Calculated properties

DD-PBE0 on HSE06 geometries predicts that the B-Sc pair (BSi–ScSi) in 4H-CSi (4H polytype, charge -1, spin 1/2, on the hexagonal site of Si and the quasi-cubic site of Si, about Cs symmetry, nucleus: Sc with 5 C at 2.09 to 2.81 Å, part of the defect, 2.15 Å from the atom with the most spin) has a site spin magnetisation (Voronoi-cell integration) of 0.107 electrons.
r2SCAN predicts that an interfacial As dangling bond backed by three Ga, with F added, in HfO2/GaAs(110) (lower GaAs (110) face against HfO2, interface 2, 1.1 Å into GaAs) (remark: one site in one model; the site was built around H, so may be tight; a lower structure may be missing; the passivant doesn't stay bonded at the defect; the defect moves or rebonds away from this site; its depth differs with its charge; not checked against measurements) has a binding energy of F relative to a free F atom (positive if bound), charge state -1 before and after binding of 5.04 eV, a binding energy relative to an isolated F atom (positive if bound) with the Fermi level at the valence band maximum of GaAs of 5.04 eV, a F binding energy E_b (free-atom reference, positive if bound, E_F at GaAs midgap) of 5.34 eV and a F binding energy E_b (free-atom reference, positive if bound, E_F at the GaAs CBM) of 5.76 eV.
TASK predicts that interstitial hydrogen close to the interface between pseudomorphic Al0.25Ga0.75As and GaAs(001) (7.0 Å deep in GaAs (interface 2), coordination 1 As + 1 Ga in charge state +1, 1 Ga in charge state -1) (remark: one site in one model; a metastable level in HSE06; the same calculation in HSE06 missed its lab check) has a trap energy E_T − E_V for the +1/0 transition, with respect to the GaAs valence band of 1.22 eV.
rev-vdW-DF2 on r2SCAN+rVV10 geometries predicts that one H atom on a free-standing h-BN sheet, one layer thick, with a 21.8° tilt boundary of pentagonal and heptagonal rings containing B–B bonds (binding site reached from the upper side, the two sides of the relaxed defect differing) has a total spin magnetic moment of 1 μB.